Crystal, Space group, System, Method, Remark, ⁶⁹Ga principal hyperfine coupling constant (smallest in magnitude) [MHz], Middle principal value of A(⁶⁹Ga) by magnitude [MHz], Largest-magnitude principal value of the ⁶⁹Ga hyperfine tensor [MHz]
beta-gallium oxide, "C2/m, no. 12", "lithium-titanium pair (Li_Ga–Ti_Ga), charge 0, spin 1/2, on the Ga site with 4 O at a mean 1.84 Å and the Ga site with 6 O at a mean 2.00 Å, about C1 symmetry, nucleus: Ga with 4 O at 1.82 to 1.86 Å, 3.3 Å from the atom with the most spin", HSE06, the isotropic part lacks core polarization, -15.0, -16.3, -16.6